{"compound": "GaN", "system": "N–B complex (N_i–B_Ga), charge 0, spin 1/2, about Cs symmetry, nucleus: Ga with 5 N at 1.98 to 2.17 Å, 2.17 Å from the atom with the most spin", "method": "r²SCAN on HSE06 geometries", "remark": "the isotropic part lacks core polarization; in a test radical the isotropic part was over 25% off the all-electron value", "⁶⁹Ga isotropic hyperfine coupling [MHz]": -24.7, "⁶⁹Ga anisotropic hyperfine parameter b (A∥ = a + 2b) [MHz]": -1.37}
{"compound": "the reaction CH3CCH3* → CH3CCH2* + H* on Si-terminated C49-TiSi2(021) (axes a < c < b)", "method": "r²SCAN+rVV10//rev-vdW-DF2", "remark": "not checked against measurements", "surface reaction energy ΔE, each adsorbate in its own cell [eV]": -0.36}
{"compound": "monoclinic InGaZnO₄", "space_group": "No. 10", "system": "substitutional Tc on the Ga site, ordered-cation model, N↑ − N↓ equivalent to 2 μB at q = +2 and 3 μB at q = +1", "method": "HISS", "remark": "a lower electronic state was found; such values missed their lab check", "E_rel (q = +2, from the q = +1 geometry) [eV]": 1.48, "dimensionless Huang–Rhys coupling constant S for the defect relaxing in charge state +2 from its charge +1 geometry": 37, "ħΩ (charge +2, +2/+1 configuration coordinate) [meV]": 36, "E_rel (q = +1, from the q = +2 geometry) [eV]": 1.57, "dimensionless Huang–Rhys coupling constant S for the defect relaxing in charge state +1 from its charge +2 geometry": 40, "ħΩ (charge +1, +2/+1 configuration coordinate) [meV]": 36}
{"compound": "VAl3", "space_group": "I4/mmm", "system": "(213) surface, outer planes as cut: V/Al/Al/Al at depths of 0.0/0.4/0.7/1.1 Å, axes: 3.8 × 3.8 × 8.3 Å", "method": "RPBE//rev-vdW-DF2", "remark": "not checked against measurements", "specific surface energy (at mid-range chemical potentials) [J m-2]": 1.97}
{"compound": "β-N4Si3", "system": "Se-for-N substitution (Se_N), charge -3, on the N site with 3 Si at 1.73 to 1.74 Å, atom: Si with 3 N at 1.93 to 2.00 Å, 1 Se at 2.30 Å and 2 Si at 2.47 Å, 1.2 Å from the defect", "method": "r2SCAN", "ground-state Bader charge of Si [e]": 2.30, "shift in the QTAIM atomic charge of Si from its value in the defect-free crystal [e]": -0.78}
{"compound": "gaseous AlCl(StBu)", "system": "name: (tert-butanethiolato)chloroaluminium", "method": "ωB97M-V//ωB97X-D3(BJ)", "remark": "not checked against measurements", "IP_ad (cation rearranges during geometry optimization) [eV]": 6.50}
{"compound": "lone Ga adatom on pristine Si(100) (asymmetric dimers, p(2×2) periodicity)", "method": "transition-state theory on PBEsol with r²SCAN+rVV10's prefactor", "remark": "the same calculation in r2SCAN+rVV10 missed its lab check on barriers; the search for paths was incomplete; a saddle lies slightly off the traced path", "hopping rate per path in the easiest direction at 25 °C [s⁻¹]": 260000, "hopping rate per path in the easiest direction at 100 °C [s⁻¹]": 7.4e+06, "hopping rate per path in the easiest direction at 250 °C [s⁻¹]": 3.3e+08, "hopping rate per path in the easiest direction at 400 °C [s⁻¹]": 2.7e+09}
{"compound": "gas-phase oxidative addition of HCl to RhCl(CO) to form RhHCl2(CO)", "method": "ωB97X-D3(BJ)", "ΔS_r(T = 298 K, P = 1 bar) [J/(mol K)]": -135.7, "ZPE contribution to the enthalpy of reaction [kJ mol⁻¹]": 8.9}
{"compound": "Al2O3 (amorphous) between the (0001) faces of two ruthenium electrodes", "system": "Al atom (bonded to 4 O at 1.74 to 1.77 Å; 4.4 Å into the amorphous Al2O3 from the electrode's outer plane) in a stack", "method": "LAK ΔSCF on r²SCAN geometries", "remark": "atoms' shifts narrowly missed their lab check; one small model of the interface; the stack has a lower, rebuilt form; the shift's zero is unsure by a few tenths of an eV; the frozen core made Al's shifts 12% off in test molecules", "Al 2p XPS chemical shift referenced to the average binding energy of amorphous Al2O3 sites 3 to 5.5 Å from the metal [eV]": 0.32}
{"compound": "cubic ordered Si0.5Ge0.5", "space_group": "F-43m", "system": "struck Ge lattice atom, bonded to 4 Si, 144-atom cell at 0 K, kicked along [1 0.08 0.09], 55° from pointing at a bonded neighbour, on a line that passes 1.4 Å from the Si atom 4.4 Å ahead", "method": "r²SCAN molecular dynamics", "remark": "not checked against measurements; from the kinematics of one head-on collision with a free atom", "minimum incident H ion energy to transfer the threshold displacement energy (any surviving defect) [eV]": 365, "minimum incident He ion energy to transfer the threshold displacement energy (any surviving defect) [eV]": 99.5, "minimum incident B ion energy to transfer the threshold displacement energy (any surviving defect) [eV]": 43.7, "minimum incident F ion energy to transfer the threshold displacement energy (any surviving defect) [eV]": 30.0, "minimum incident Ar ion energy to transfer the threshold displacement energy (any surviving defect) [eV]": 21.5, "minimum incident As ion energy to transfer the threshold displacement energy (any surviving defect) [eV]": 19.7}
{"compound": "a free-standing (111) film of 5 cation layers cut from polar orthorhombic (Pca21) HfO2", "system": "polar axis c, with 6 H2O taken up on each face per 45 Å² cell", "method": "r²SCAN+rVV10", "remark": "not checked against measurements", "polar displacement at the film centre normalised to bulk, projected on the bulk polarisation direction [%]": 74, "magnitude of the lateral cation–anion polar displacement at the film's mid-thickness [Å]": 0.216, "mid-slab polar offset of cations from anions in the direction of the positive surface [Å]": 0.066}
{"compound": "reaction NiCp2* → Ni(cyclo[CCHCHCHCH])(Cp)* + H* on Ni/Si-terminated NiSi(111)", "method": "rev-vdW-DF2", "remark": "this method missed its lab check", "activation barrier relative to the adsorbed reactant [eV]": 0.97, "TS energy vs. gas-phase reactant [eV]": -0.93}